Calculated properties

We ran HSE12+SOC on Ga₅PAsSb₃ (R3m) (remark: doubtful: so small a gap may close between the k-points) and found that its calculated band gap E_g is 0.07 eV. When the Ti-Hf-Ta-In compound Ti₆HfTa₂In₃ (Cmmm) is calculated with DFT-HSE06, the calculated band gap E_g is 0.00 eV. We ran DFT (LDA) on vacancy-ordered double perovskite Cs2HfBr6 (Fm-3m) and found that its calculated band gap E_g is 3.09 eV. We ran DFT-HSE06 on lanthanum cobalt iridium germanide (La₄Co₃IrGe₄) (I4̄2m) and found that its calculated band gap E_g is 0.00 eV. When aluminum niobium oxide (AlNbO₄) (I4₁md) is calculated with DFT-HSE06, the calculated band gap E_g is 3.76 eV. When cotunnite HfO₂ (Pnma) (-1.2% biaxial strain in the (001) plane) is calculated with GW (G₀W₀@r2SCAN), the calculated band gap E_g is 4.86 eV. In experiments on unstrained HfO2 (phase not stated), the band gap is 5.8 eV (approximate). We ran DFT-HSE06 on Ti₂Pt₂GeSi (R3m) and found that its calculated band gap E_g is 1.67 eV. We ran DD-RSH-CAM on potassium calcium bismuth iodide (KCaBiI₆) (P312) (+0.8% biaxial strain in the (0001) plane) and found that its calculated band gap E_g is 4.53 eV. When copper indium gallium sulfide (Cu₂InGaS₄) (I4̄) (+5.4% shear strain between [001] and [110]) is calculated with DFT (LDA), the calculated band gap E_g is 0.29 eV. When cesium bismuth bromide (Cs₃Bi₂Br₉) (P3̄m1) is calculated with evGW0@r2SCAN, the calculated band gap E_g is 4.35 eV. When Cs3Bi2Br9 (P-3m1) is measured, the band gap is 2.5 eV. When indium gallium phosphide (In₅GaP₆) (P4̄m2) is calculated with DFT-HSE06, the calculated band gap E_g is 1.53 eV. When the Ti-Mo-Au compound Ti₃Mo₃Au₂ (R32) is calculated with r2SCAN+rVV10, the calculated band gap E_g is 0.00 eV.